{"compound": "MgAl2SiN4", "space_group": "Pmn2_1, #31", "system": "element: N", "method": "r2SCAN, with a core hole", "mean N 1s binding energy with a core hole [eV]": 394.93, "range of the N 1s binding energies over the sites [eV]": 0.19}